[TASK] missing O atom near the interface of amorphous La2O3 with amorphous SiO2, 1.8 Å from interface 1 on the amorphous La2O3 side (remark: one site in one model; the glass itself may hold the carrier; the defect moves or rebonds away from this site; a lower structure may be missing; the same calculation in HSE06 missed its lab check): defect level (+2/0) above E_V of a-La2O3 = 4.22 eV